With r2SCAN+rVV10, we obtain for tetragonal PbPt₃P (space group P4/nmm, No. 129) a formation energy per atom of -0.3 eV/atom.
Calculations on NiZn3 (space group Fm-3m) with r²SCAN yield a formation energy per atom of -0.1 eV/atom.
Calculations on K2SiAs2 (space group Ibam) with HSEsol yield a formation energy per atom of -0.5 eV/atom.
With r²SCAN, we obtain for hexagonal Tc₂TiBa₃O₉ (space group P6₃/mmc, No. 194) a formation energy per atom of -2.7 eV/atom.